First-principles data

Compound	Case	Theory	Remark	Result
β-Si3N4(0001) with surface group densities of 6.0 nm⁻² (OH) and 6.0 nm⁻² (NH)	ethanol adsorbed, 1.50 nm² cell, gas at 10 Pa	transition-state theory on r2SCAN+rVV10	not checked against measurements; the slab has a lower form	base-10 logarithm of the equilibrium fractional coverage of the intact adsorbate at 250 °C, without reactions -5.6
bare Ru(0001)	tricarbonyl(2,3-dimethylbutadiene)ruthenium adsorbed on a full inhibitor layer of 3-hexyne (bound by hexyne → C6H9* + ½ H2; 3.2 per nm²), 1.57 nm² cell, gas at 10 Pa	transition-state theory on rev-vdW-DF2//r2SCAN+rVV10	not checked against measurements; with estimated vibrations	base-10 logarithm of the equilibrium fractional coverage of the intact adsorbate at 250 °C, without reactions -11.8
α-cristobalite SiO2(101) slab terminated with chlorine at 4.9 atoms/nm²	Mo(CO)6 adsorbed, 1.63 nm² cell, gas at 10 Pa	transition-state theory on r2SCAN+rVV10	not checked against measurements	base-10 logarithm of the equilibrium fractional coverage of the intact adsorbate at 250 °C, without reactions -9.2
AlN(0001), with NH2 on three in four of the top Al atoms and NH3 on the rest, carrying the product of Ru(tmm)(CO)3 → Ru(tmm)(CO)2* + CO	H2 adsorbed, 1.00 nm² cell, gas at 10 Pa	transition-state theory on optB88-vdW//r2SCAN+rVV10	not checked against measurements; the polar slab has an unscreened field; the precursor's own reaction is doubtful	base-10 logarithm of the equilibrium fractional coverage of the intact adsorbate at 250 °C, without reactions -6.8
amorphous HfO2 surface with an OH density of 6.7 nm⁻²	dicarbonyl(cyclopentadienyl)(ethyl)ruthenium adsorbed, 1.19 nm² cell, gas at 10 Pa	transition-state theory on r2SCAN+rVV10	not checked against measurements; one patch of a glass that a learned potential made	base-10 logarithm of the equilibrium fractional coverage of the intact adsorbate at 250 °C, without reactions -5.0
hydroxylated wurtzite ZnO(0001), with 5.6 bridging OH per nm²	MoO2Cl2 adsorbed, 1.08 nm² cell, gas at 10 Pa	transition-state theory on optB88-vdW//r2SCAN+rVV10	not checked against measurements; includes a rearrangement of the surface; the polar slab has an unscreened field	base-10 logarithm of the equilibrium fractional coverage of the intact adsorbate at 250 °C, without reactions 0.0
amorphous Ta2O5 with 4.7 OH per nm²	H2O adsorbed on a full inhibitor layer of acetylacetone (enol) (bound by Hacac + OH* → C5H7O2* + H2O; 3.1 per nm²), 1.27 nm² cell, gas at 10 Pa	transition-state theory on HSE06-D3(BJ)//r2SCAN+rVV10	r2SCAN+rVV10 missed its lab check on layers' densities and losses; one patch of a glass that a learned potential made; the slab has a lower form	base-10 logarithm of the equilibrium fractional coverage of the intact adsorbate at 250 °C, without reactions -6.8
amorphous Al2O3 surface with an OH density of 7.2 nm⁻²	CF3C2H4SH adsorbed, 1.11 nm² cell, gas at 10 Pa	transition-state theory on optB88-vdW//r2SCAN+rVV10	not checked against measurements; one patch of a glass that a learned potential made; the slab has a lower form	base-10 logarithm of the equilibrium fractional coverage of the intact adsorbate at 250 °C, without reactions -4.7
bare TiN(100) slab	RuO4 adsorbed on a full inhibitor layer of CF3COOH (bound by CF3COOH → C2O2F3* + ½ H2; 5.6 per nm²), 1.78 nm² cell, gas at 10 Pa	transition-state theory on rev-vdW-DF2//r2SCAN+rVV10	not checked against measurements; its electronic state is in doubt; with estimated vibrations	base-10 logarithm of the equilibrium fractional coverage of the intact adsorbate at 250 °C, without reactions -10.5
W (110), bare	tetraisopropoxohafnium adsorbed on a full inhibitor layer of aniline (bound by aniline → C6H6N* + ½ H2; 2.0 per nm²), less one molecule per cell,, 1.48 nm² cell, gas at 10 Pa	transition-state theory on r2SCAN+rVV10	not checked against measurements; with estimated vibrations	base-10 logarithm of the equilibrium fractional coverage of the intact adsorbate at 250 °C, without reactions 0.0
Mo (110), bare	TaCl5 adsorbed on a full inhibitor layer of (dimethylamino)trimethylsilane (bound by SiMe3(NMe2) → SiC5H14N* + ½ H2; 2.0 per nm²), less one molecule per cell,, 1.54 nm² cell, gas at 10 Pa	transition-state theory on optB88-vdW//r2SCAN+rVV10	not checked against measurements; with estimated vibrations	base-10 logarithm of the equilibrium fractional coverage of the intact adsorbate at 400 °C, without reactions 0.0
bare Cu(111)	tetrakis(ethylmethylamido)hafnium adsorbed on a full inhibitor layer of acetylacetone (enol) (bound by Hacac → C5H7O2* + ½ H2; 2.7 per nm²), 1.48 nm² cell, gas at 10 Pa	transition-state theory on optB88-vdW//r2SCAN+rVV10	not checked against measurements; the inhibitors move aside, over an unknown barrier; with estimated vibrations	base-10 logarithm of the equilibrium fractional coverage of the intact adsorbate at 250 °C, without reactions -3.1
Si(110), with one H on each top Si atom	B2H6 adsorbed, 1.25 nm² cell, gas at 10 Pa	transition-state theory on r2SCAN+rVV10	not checked against measurements	base-10 logarithm of the equilibrium fractional coverage of the intact adsorbate at 250 °C, without reactions -8.9